Crystal  Space group  System  Theory  Remark  A_iso(¹³⁹La) [MHz]  Anisotropic ¹³⁹La hyperfine coupling constant b (A∥ = a + 2b) [MHz]
hexagonal La2O3  P-3m1  N on O's site next to a vacancy of O, charge 0, spin 1/2, on the O site with 6 La at a mean 2.73 Å and the O site with 4 La at a mean 2.39 Å, about Cs symmetry, nucleus: La with 7 O at 2.35 to 2.75 Å, 3.82 Å from the atom with the most spin, mean of 2 alike  DD-PBE0 on HSE06 geometries  the isotropic part lacks core polarization  11.6  0.18